Simulation summary

crystal; space group; system; theory; remark; result
NaCdIrH6; F-43m; on the lattice of NaMgIrH6; DFT (PBEsol); -; low-frequency dielectric constant 15.5
TaV4Mo3; P4/mmm; -; SCAN; -; mean atomic volume 14.5 Å3/atom
MgCdZnTe3; R3m; -; r2SCAN-L; -; electron effective mass m* 0.14 m₀
B2Al2P3As; P3m1; -; DFT (r2SCAN); -; "density 3.047 g/cm³; mean NN distance 2.101 Å; unit-cell edge length a 3.559 Å; c 12.09 Å; average distance from the B site to its 4 nearest neighbors 2.115 Å"
Sc2InN; R-3m; -; SevenNet-0 (machine-learned potential); without LO-TO splitting; top zone-centre optical mode 444 cm^-1
SnGeSiO6; P312; -4.5% biaxial strain in the (0001) plane; SevenNet-l3i5 (machine-learned potential); -; mean atomic volume 9.4 Å3/atom
SrCr2C2; I4/mmm; +0.5% biaxial strain in the (001) plane; vdW-DF-cx; -; "N(E) within ~0.2 eV of E_F 0.890 states/eV per atom; degree of spin polarisation around E_F -2.30 %; maximum local spin moment 0.105 μ_B; ΔE vs. the undeformed cell 0.213 meV atom⁻¹; mean in-plane stress σ_∥ (positive = tensile) 0.536 GPa"
CaCuZn; Imma; -; DFT (PBEsol); without LO-TO splitting; top zone-centre optical mode 215 cm^-1